Mg6PtAg3 (P21/m) by r²SCAN -> intraband plasma frequency 6.10 eV, RMS Fermi velocity 9.51 ×10⁵ m/s, bulk resistivity × electron mean free path 13.3 ×10⁻¹⁶ Ω m², minimum plasma frequency 5.55 eV, largest principal plasma frequency 6.66 eV, resistivity–mean free path product along the best axis 11.3 ×10⁻¹⁶ Ω m²
Li$_3$Ce$_2$MnS$_6$ (C2/m) by r²SCAN -> intraband plasma frequency 0.20 eV, RMS Fermi velocity 0.17 ×10⁵ m/s, bulk resistivity × electron mean free path 210 ×10⁻¹⁶ Ω m², minimum plasma frequency 0.08 eV, largest principal plasma frequency 0.25 eV, resistivity–mean free path product along the best axis 139 ×10⁻¹⁶ Ω m²
Ca$_2$Mg$_3$In$_5$ (Ibam) by r²SCAN -> intraband plasma frequency 3.61 eV, RMS Fermi velocity 7.15 ×10⁵ m/s, bulk resistivity × electron mean free path 28.6 ×10⁻¹⁶ Ω m², minimum plasma frequency 1.96 eV, largest principal plasma frequency 4.33 eV, resistivity–mean free path product along the best axis 20.8 ×10⁻¹⁶ Ω m²
Y3Al4 (Cmcm) by r²SCAN -> intraband plasma frequency 2.52 eV, RMS Fermi velocity 2.88 ×10⁵ m/s, bulk resistivity × electron mean free path 23.7 ×10⁻¹⁶ Ω m², minimum plasma frequency 1.99 eV, largest principal plasma frequency 3.03 eV, resistivity–mean free path product along the best axis 17.2 ×10⁻¹⁶ Ω m²
Sc$_5$Rh$_2$ (Ibam) by r²SCAN -> intraband plasma frequency 2.01 eV, RMS Fermi velocity 1.72 ×10⁵ m/s, bulk resistivity × electron mean free path 22.7 ×10⁻¹⁶ Ω m², minimum plasma frequency 1.72 eV, largest principal plasma frequency 2.40 eV, resistivity–mean free path product along the best axis 15.8 ×10⁻¹⁶ Ω m²
SrPd$_2$PtAs (P4/nmm) by r²SCAN -> intraband plasma frequency 3.53 eV, RMS Fermi velocity 4.42 ×10⁵ m/s, bulk resistivity × electron mean free path 18.7 ×10⁻¹⁶ Ω m², minimum plasma frequency 3.13 eV, largest principal plasma frequency 4.23 eV, resistivity–mean free path product along the best axis 12.5 ×10⁻¹⁶ Ω m²
Pt$_5$Al (C2/m) by r²SCAN -> intraband plasma frequency 5.58 eV, RMS Fermi velocity 4.60 ×10⁵ m/s, bulk resistivity × electron mean free path 8.36 ×10⁻¹⁶ Ω m², minimum plasma frequency 4.02 eV, largest principal plasma frequency 6.81 eV, resistivity–mean free path product along the best axis 5.96 ×10⁻¹⁶ Ω m²
LaHf$_2$Co$_9$ (R-3m) by r²SCAN -> intraband plasma frequency 2.70 eV, RMS Fermi velocity 2.07 ×10⁵ m/s, bulk resistivity × electron mean free path 17.1 ×10⁻¹⁶ Ω m², minimum plasma frequency 2.61 eV, largest principal plasma frequency 2.86 eV, resistivity–mean free path product along the best axis 16.1 ×10⁻¹⁶ Ω m²